DFT results

## wet-etch step in which aqueous HF2⁻ and NH4⁺ together break the Si-N bond of the SiCN model Si(CH3)2(NH2)-NHSiH3, 3 further explicit waters, etchant at 1 mol/L, its parts already together, associative path
ωB97M-V/SMD//B3LYP-D4 results
remark: this method missed its lab check; in ωB97M-V/SMD it lies below a neighboring minimum, so is no barrier from that side
Gibbs energy of the second transition state relative to the separated reactants (H transfer, 25 °C): 7.0 kJ/mol

## amorphous InGaZnO4 slab bearing 6.9 OH per square nanometer of surface, band of the Mo-O stretch of O bonded to Ga and Mo (the higher in wavenumber of 2 such; one mode per cell) at the reacting site after the step O-MoO2Cl* + H2O → O-MoO2(OH)* + HCl (earlier: MoO2Cl2 binds at O-H and loses Cl as HCl), 1.2 nm² cell
rev-vdW-DF2 results
remark: such values missed their lab check in r2SCAN+rVV10; one small patch, and a learned potential made the glass; the product may have lower forms
harmonic wavenumber: 897 cm-1

## C-type scandium sesquioxide, hydrogen at an interstitial site next to a magnesium dopant on a scandium site (H_i–Mg_Sc), charge 0, C1 symmetry, local vibrational mode: the highest of 3, mainly a stretch of O-H
RPBE at r²SCAN's lattice results
remark: rough, as the stretch pulls hard on its neighbours
harmonic wavenumber: 2708 cm-1

## beta-gallium sesquioxide (#12), selenium dopant on an oxygen site (Se_O), on the O site with 3 Ga neighbours at a mean 1.91 Å, net spin 0 μB at charge +4 and 1 μB at charge +3, in a metastable form at charge +4
r2SCAN meta-GGA results
remark: it has rearranged away from the named sites; one charge is never the lowest (negative U); an unsure charge correction; this method missed its lab check
transition level above valence band (+4/+3): 0.47 eV
transition level below conduction band (+4/+3): 2.55 eV